Calculated properties

r²SCAN+D4 run on rhombohedral BeMg₃S₄ [R3̄m, no. 166] (remark: doubtful) finished: directional harmonic mean hole mass ⟨1/mh*⟩⁻¹ = 0.663 m_e
r²SCAN+D3(BJ) run on triclinic ScRbGeBr₃Cl₃ [P1, no. 1] (remark: doubtful) finished: directional harmonic mean hole mass ⟨1/mh*⟩⁻¹ = 4.179 m_e
GGA-PBEsol run on Li2ZnBr3Cl [Cm] (remark: doubtful) finished: directional harmonic mean hole mass ⟨1/mh*⟩⁻¹ = 1.693 m_e
optB88-vdW run on tetragonal PtNaPS₄ [I4/mcm, no. 140] finished: directional harmonic mean hole mass ⟨1/mh*⟩⁻¹ = 1.517 m_e
GGA-PBEsol run on AuGeAs [R3m] (remark: doubtful: the gap is so narrow that the bands may be inverted) finished: directional harmonic mean hole mass ⟨1/mh*⟩⁻¹ = 0.201 m_e
r²SCAN run on tetragonal ordered Ba₀.₅Ca₀.₅WO₄ [I4̄, no. 82] (remark: doubtful) finished: directional harmonic mean hole mass ⟨1/mh*⟩⁻¹ = 2.491 m_e
MS-B86bl run on tetragonal ZnCd₂CaTe₄ [I4̄, no. 82] finished: directional harmonic mean hole mass ⟨1/mh*⟩⁻¹ = 0.400 m_e
rVV10 run on triclinic ordered BeBr₁.₅I₀.₂₅Cl₀.₂₅ [P1, no. 1] (remark: doubtful) finished: directional harmonic mean hole mass ⟨1/mh*⟩⁻¹ = 1.335 m_e